{"compound": "diamond-cubic germanium", "system": "v_Ge defect, at the measured lattice, charge -2, spin 1, about C3v symmetry, nucleus: Ge with 3 Ge at 2.49 to 2.51 Å, with the most spin, mean of 3 alike", "method": "PBEsol on HSE06 geometries", "remark": "the ground state is unsure; probably depends on the cell's size; sensitive to the k-mesh; the isotropic part lacks core polarization", "isotropic ⁷³Ge hyperfine coupling a [MHz]": -65.2, "axial ⁷³Ge hyperfine coupling b (A∥ = a + 2b) [MHz]": -2.96}
{"compound": "zinc-blende SiGe", "space_group": "F-43m, cubic", "system": "Cᵢ defect, an ordered alloy, charge -1, spin 1/2, about Cs symmetry, nucleus: Ge with 4 Si at 2.42 to 2.51 Å, 3.45 Å from the atom with the most spin", "method": "PBEsol on HSE06 geometries", "remark": "the isotropic part lacks core polarization", "isotropic ⁷³Ge hyperfine coupling a [MHz]": -33.0, "axial ⁷³Ge hyperfine coupling b (A∥ = a + 2b) [MHz]": 0.44}
{"compound": "alpha-quartz germanium oxide", "system": "Hᵢ defect, charge 0, spin 1/2, about C1 symmetry, nucleus: Ge with 4 O at 1.73 to 1.75 Å, 3.21 Å from the atom with the most spin", "method": "PBEsol on HSE06 geometries", "remark": "this charge is never the stable one; the isotropic part lacks core polarization", "isotropic ⁷³Ge hyperfine coupling a [MHz]": -49.2, "axial ⁷³Ge hyperfine coupling b (A∥ = a + 2b) [MHz]": -0.85}